HSE06 ΔSCF on r²SCAN+rVV10 geometries gives a surface Si atom (bonded to H and 3 Si; 0.3 Å below the adsorbate-free surface's top heavy atom) beside reacted HCl (split into Cl (on Si) and H (on Si)) on bare Si(100) in the p(2×2) buckled-dimer reconstruction (at a coverage of 0.85/nm²) (remark: other products may be lower) a core-level Si 2p3/2 binding energy (from the vacuum level of the adsorbate-free surface, calibrated to one measured line) of 104.64 eV and a core-level Si 2p3/2 binding-energy shift (relative to the substrate's own line) of 0.35 eV. r²SCAN ΔSCF on r²SCAN+rVV10 geometries gives a surface Si atom (bonded to 3 N, and to Br of the adsorbate; 0.2 Å below the adsorbate-free surface's top heavy atom) beside reacted HBr (split into Br (on Si) and H (on N)) on bare β-Si3N4(0001) (coverage 0.67 per nm²) (remark: its lab check passed, but had no case like this; the surface is metastable, as it has a lower form; other products may be lower) a core-level Si 2p3/2 binding energy (from the vacuum level of the adsorbate-free surface, calibrated to one measured line) of 107.60 eV, a core-level Si 2p3/2 binding-energy shift (relative to the substrate's own line) of 0.79 eV, an initial-state part of the Si 2p3/2 shift (relative to the substrate's own line) of 0.77 eV and a final-state (screening) part of the Si 2p3/2 shift (relative to the substrate's own line) of 0.02 eV.